Si(100)-(2×1):Cl with one Cl on each dimer atom, etch step (*Ge)(*Si)(*SiCl)SiCl → the surface without it + SiCl2(g) (SiCl2 leaving, with its neighbour's Cl; Ge in place of one of the site's Si neighbours), surface unit cell of 1.18 nm²
functional: HSE06-D3(BJ)//r²SCAN+rVV10
remark: r2SCAN+rVV10 missed its lab check on barriers; for the first to leave a perfect terrace
activation barrier: 4.92 eV
reverse barrier (from the adsorbed products): 0.10 eV
overall barrier (largest rise from any state to a later one, desorption included): 5.62 eV

hydroxylated α-cristobalite SiO₂(101) (4.9 OH/nm², single silanols), etch step (*O)3SiCl + H2O(g) → (*O)2SiCl(OH) + *OH (H2O breaking the Si-O back bond), 1.63 nm² supercell
functional: HSE06-D3(BJ)//r²SCAN+rVV10 with a ωB97M-V cluster correction
remark: r2SCAN+rVV10 missed its lab check on barriers; a higher saddle may lie on the way
activation barrier (from the adsorbed state): 1.81 eV
transition-state energy (relative to the separated reactants): 1.19 eV
reverse barrier: 1.19 eV